First-principles data

Task: estimate the B3LYP result for CoKO2 (space group P4/nmm, no. 129) (+2% biaxial strain in the (001) plane) (remark: not the ground state).
Answer: highest spin magnetic moment among all atomic sites 2.863 μ_B, energy relative to the unstrained structure 6.349 meV per atom and mean biaxial stress (tension positive) 3.342 GPa

Q: What does r²SCAN give for MgTe (space group R3m, no. 160)?
A: The isotropic shear modulus μ (Hill approximation) is 13.56 GPa, the Young's modulus (Voigt–Reuss–Hill average) is 36.33 GPa, the energy difference ΔE with respect to the zincblende phase is -0.35 meV per atom, the Poisson's ratio (Voigt–Reuss–Hill average) is 0.340 and the speed of sound (longitudinal, polycrystalline) is 3.868 km/s.

Q: What does PBEsol+DMFT give for Co4FeZr (space group F-43m, no. 216)?
A: The largest long-lived d-shell local moment in the paramagnetic state is 2.637 μ_B and the largest instantaneous d-shell magnetic moment is 2.820 μ_B.

Q: What does r²SCAN give for KIrS2 (space group R3m)?
A: The directional harmonic mean hole mass ⟨1/m_h*⟩⁻¹ is 0.997 m_e.

Task: estimate the PBEsol result for ordered AlSb0.6As0.4 (space group Cm, no. 8) (+2.25% biaxial strain in the (001) plane).
Answer: energy relative to the unstrained structure 8.411 meV per atom and mean biaxial stress (tension positive) 2.214 GPa

Q: What does r²SCAN give for PdNi5Mg3Sb3 (space group Imm2, no. 44)?
A: The crystallographic density D_x is 7.850 g cm⁻³, the mean nearest-neighbor separation is 2.631 Å, the a-axis lattice constant is 4.355 Å, the lattice parameter b is 13.06 Å, the c lattice constant is 6.233 Å and the avg. distance from Pd to its 8 NNs is 2.720 Å.

Task: estimate the PBEsol result for Al2CaO4 (space group P21/m, no. 11) (+0.8% biaxial strain in the (001) plane) (remark: without LO-TO splitting).
Answer: top zone-centre optical mode 711 cm^-1

Q: What does PBEsol give for NaGeSb (space group P63mc, no. 186) (-1% biaxial strain in the (0001) plane) (remark: without LO-TO splitting)?
A: The top zone-centre optical mode is 220 cm^-1.